With HSEsol, we obtain for the S_{O} defect in Ba3MgO [Pm-3m] (1 of 8 replaced) a density of electronic states g(E) within roughly 0.4 eV on either side of the Fermi level of 0.786 states/eV per atom. Calculations on the Ni_{Rh} defect in AlIrRhZn [F-43m] (1 of 8 replaced) with DFT (LDA) yield a density of electronic states g(E) within roughly 0.4 eV on either side of the Fermi level of 0.291 states/eV per atom. With DFT-r2SCAN, we obtain for the neutral Ni_{Pt} defect in CoNi3Pt [I4mm] (25 atoms/cell) a density of electronic states g(E) within roughly 0.4 eV on either side of the Fermi level of 1.162 states/eV per atom, a spin polarization near the Fermi level of -71.63 %, a M_tot per cell of 23.17 μ_B and a largest local magnetic moment (spin contribution) of 2.067 μ_B. With HSE03, we obtain for a neutral Re-on-Si antisite (6-fold site) in TaReSi [P31m] (27-atom cell) a density of electronic states g(E) within roughly 0.4 eV on either side of the Fermi level of 0.451 states/eV per atom. With rMS-RPBEl, we obtain for the neutral V_{Si} defect (4-fold site) in Ni2Si4Zr3 [C2/m] (27 atoms/cell) a density of electronic states g(E) within roughly 0.4 eV on either side of the Fermi level of 0.473 states/eV per atom. Calculations on the neutral V_{C} defect (site 3 of 3) in ordered Hf0.25Ti0.75MoC2 [P2/m] (32 atoms/cell) with DFT-PBEsol yield a density of electronic states g(E) within roughly 0.4 eV on either side of the Fermi level of 0.341 states/eV per atom. Calculations on the neutral V_{Zr} defect in BaP2Zr [R-3m] (28 atoms/cell) with DFT-r2SCAN (remark: doubtful: the average over energy may be far from the value at the Fermi level itself, and can even change the other way) yield a density of electronic states g(E) within roughly 0.4 eV on either side of the Fermi level of 0.478 states/eV per atom. Calculations on the neutral V_{Mg} defect (site 3 of 4) in CuMg7O8 [P4/mmm] (32 atoms/cell) with DFT-r2SCAN (remark: doubtful: a missing or small moment may come from starting with too little spin, or none) yield a density of electronic states g(E) within roughly 0.4 eV on either side of the Fermi level of 0.178 states/eV per atom. Calculations on Al3HfScZn [R3m] with DFT-HSE06 yield a density of electronic states g(E) within roughly 0.4 eV on either side of the Fermi level of 0.463 states/eV per atom. Calculations on the neutral Al_{Mg} defect in Al5MgPt [P4/mmm] (28 atoms/cell) with DFT-r2SCAN yield a density of electronic states g(E) within roughly 0.4 eV on either side of the Fermi level of 0.318 states/eV per atom. With WC, we obtain for the neutral Pd_{Mg} defect in Mg2Pd3Sc [P4/mmm] (24 atoms/cell) a density of electronic states g(E) within roughly 0.4 eV on either side of the Fermi level of 0.438 states/eV per atom. Calculations on the neutral V_{Co} defect (next to 5 Ag, 2 Co and 5 Cu) in Ag2Co3Cu3 [Cm] (24 atoms/cell) with DFT-PBEsol yield a density of electronic states g(E) within roughly 0.4 eV on either side of the Fermi level of 0.955 states/eV per atom, a spin polarization near the Fermi level of -64.51 %, a M_tot per cell of 13.37 μ_B and a largest local magnetic moment (spin contribution) of 1.714 μ_B.